We ran r2SCAN on HfZr2Ir6Pt3 (space group #12) and found that its density of states within about 0.4 eV of the Fermi energy is 0.478 states/eV per atom, its highest Γ-point phonon frequency of the simulation cell is 218.2 cm⁻¹ and its ΔH_mix relative to ZrIr2Pt (P4/mmm) and HfIr2Pt (P4/mmm) is 0.475 meV per atom.
We ran LDA on W2Mo2Si5Ge3 (space group I4mm) and found that its density of states within about 0.4 eV of the Fermi energy is 0.177 states/eV per atom.
We ran HSE06 on MgNbPt2 (space group #65) and found that its density of states within about 0.4 eV of the Fermi energy is 0.292 states/eV per atom.
We ran PBEsol on CoRhFeGa (space group Pmmm) and found that its density of states within about 0.4 eV of the Fermi energy is 0.717 states/eV per atom, its spin polarization near the Fermi level is -37.46 %, its highest Γ-point phonon frequency of the simulation cell is 307.3 cm⁻¹, its max. atomic spin moment ms is 2.931 μ_B and its ΔH_mix relative to Co2FeGa (P4/mmm) and Rh2FeGa (P4/mmm) is 33.08 meV per atom.
When D019 Ti3In is calculated with LDA, the density of states within about 0.4 eV of the Fermi energy is 1.321 states/eV per atom.
When Y8Si5C (space group #82) is calculated with optB88-vdW, the density of states within about 0.4 eV of the Fermi energy is 0.420 states/eV per atom.
When TiCo2Ga (space group #139) is calculated with r2SCAN, the density of states within about 0.4 eV of the Fermi energy is 0.404 states/eV per atom, the spin polarization near the Fermi level is 61.86 % and the max. atomic spin moment ms is 0.808 μ_B.
When TaNb2W3 (space group P4/mmm) is calculated with optB88-vdW, the density of states within about 0.4 eV of the Fermi energy is 0.731 states/eV per atom.
When W2Ga (space group Fmmm) is calculated with PBEsol (remark: doubtful: the average over energy may be far from the value at the Fermi level itself, and can even change the other way), the density of states within about 0.4 eV of the Fermi energy is 0.659 states/eV per atom.
We ran r2SCAN+SOC on Sr3La3AlGa2Si3 (space group C2) and found that its density of states within about 0.4 eV of the Fermi energy is 0.526 states/eV per atom.
When LaNiPdAs2 (space group #22) is calculated with AM05, the density of states within about 0.4 eV of the Fermi energy is 0.475 states/eV per atom.
When Ni2PdSn (space group #139) (with the lattice vectors of Ni2AuSn) is calculated with LDA, the density of states within about 0.4 eV of the Fermi energy is 0.801 states/eV per atom.
We ran LDA on Pt2Pd2Cd (space group #71) and found that its density of states within about 0.4 eV of the Fermi energy is 1.101 states/eV per atom.
When La4SnGe3 (space group #8) is calculated with BEEF-vdW, the density of states within about 0.4 eV of the Fermi energy is 0.833 states/eV per atom.
When Ta3Si2 (space group #127) is calculated with PBEsol, the density of states within about 0.4 eV of the Fermi energy is 0.526 states/eV per atom, the Voigt–Reuss–Hill shear modulus is 125.3 GPa, the E_Hill is 316.6 GPa, the elastic stiffness constant C11 is 387.7 GPa, the elastic stiffness constant C12 is 144.5 GPa and the elastic stiffness constant C13 is 158.9 GPa.
We ran vdW-DF-C09 on Ti2S3Se (space group #12) and found that its density of states within about 0.4 eV of the Fermi energy is 0.286 states/eV per atom.